{"compound": "reaction Ni(CH2CHCH)(Cp)* → Ni(Cp)* + CH2CHCH* on Ni(111)", "method": "rev-vdW-DF2", "Ni-C distance in the transition state (breaking bond) [Å]": 2.56, "magnitude of the transition state's imaginary frequency (rigid slab) [cm-1]": 35, "net Bader charge on the adsorbate in the transition state [e]": -0.42, "zero-point correction to the forward barrier [eV]": -0.02}
{"compound": "the reaction Ni(CO)4* → Ni(CO)3* + CO* on Al/Ni-terminated NiAl(110) precovered with 4.3 C2H5 per nm²", "system": "0.94 nm² cell", "method": "rev-vdW-DF2", "remark": "the layer rearranges into a higher form than its reference, and a lower one may exist", "Ni-C distance in the transition state (breaking bond) [Å]": 1.99, "magnitude of the transition state's imaginary frequency (rigid slab) [cm-1]": 58, "net Bader charge on the adsorbate in the transition state [e]": -1.27, "zero-point correction to the forward barrier [eV]": -0.04}